compound & space group & case & theory & remark & electron band mass [m_e] \\
\hline
Ba2ZrSnO6 & Fm-3m & -1.5% uniaxial strain along [111] & PBE & - & 0.46 \\
Sc$_2$InGaO$_6$ & R3 & (0001) biaxial strain, ε = +1% & r²SCAN & - & 0.43 \\
Na3AlCSe & Ima2, #46 & -1% biaxial strain parallel to (001) & WC & - & 0.17 \\
TaVNb$_2$O$_{10}$ & Cm & pressure: 5 GPa & rSCAN & doubtful: the cells may differ in a second way, such as a distortion that only some of them made, so their differences needn't come from the stated change & 0.98 \\
GaBO$_2$S & Ima2 & under +2.4% shear between [010] and [001] & PBE & - & 0.36 \\
MgCd$_2$Se$_3$ & P2$_1$ & uniaxial strain ε = +0.5% along [010] & mBJ & - & 0.22 \\
InGaAl2S6 & R3 & - & PBE & - & 0.15 \\
Bi$_2$Sb$_4$Te$_9$ & - & sheet, in-plane strain: -2%, biaxial & rSCAN & - & 0.11 \\
HfGe$_2$TiO$_8$ & C2/m & - & PBEsol & - & 0.47 \\
cubic perovskite strontium tin oxide & - & pressure: 8 GPa & PBEsol & - & 0.23 \\
rutile hafnium(IV) oxide & P4$_2$/mnm & (001) biaxial strain, ε = +0.8% & LDA & - & 0.71 \\
Mg$_4$Zn$_3$O$_7$ & R$\bar{3}$m & uniaxial [1$\bar{1}$00] strain of +3%, laterally clamped & PBEsol & - & 0.32 \\
SnSi$_2$O$_6$ & C2 & - & PBE & - & 0.59 \\
Cd$_3$SeTe$_2$ & Cm & uniaxial [001] strain of +1%, laterally clamped & PBEsol & doubtful: the differences between the cells may be largely numerical noise or rounding & 0.05 \\
Na$_2$Li$_2$SeTe & P4mm & - & LDA & - & 0.26 \\
GeSi2N4 & Pm & -2% uniaxial strain along [001] & AM05 & - & 0.41 \\